DFT results

[r2SCAN meta-GGA] Bi2CoFeO6 (space group R3, rhombohedral): bulk modulus = 125 GPa
[r2SCAN meta-GGA] MgNi2O3(O2) (space group Cmcm, orthorhombic): formation energy = -1.2 eV/atom